amorphous Si46N32C26H28 (SiCN:H, [H] = 21 at.%), reaction Si-H + NH3 → Si-NH2 + H2 of one molecule with one Si-H bond, at one 1.49 Å bond picked as typical, with the attacked Si bonded to 1 H, 1 N and 2 C, and the leaving H to 1 Si by PBE0-D3(BJ) on r²SCAN+rVV10 geometries (remark: not checked against measurements; the glass is a bond-switching model; other bonds change too; this glass's gap and easiest reactions may be those of defects) → energy of the molecule beside the bond before it reacts (relative to the free gas and the empty glass) 0.08 eV
Si44O66 model of amorphous SiOₓ with x = 1.5, reaction Si-O + H2O → Si-OH + H-O of one molecule with one Si-O bond, at one 1.64 Å bond picked as typical, with the attacked Si bonded to 4 O, and the leaving O to 2 Si at an angle of 124° to the bond by r²SCAN+rVV10 (remark: not checked against measurements; the glass is a bond-switching model) → energy of the molecule beside the bond before it reacts (relative to the free gas and the empty glass) -0.64 eV